Calculated properties

Measurements on InCl (P213) find a formation enthalpy of -186 kJ/mol (298 K). r2SCAN+rVV10 gives InCl (indium monochloride) (space group Fm-3m, #225) a formation energy from the elements of -0.91 eV per atom.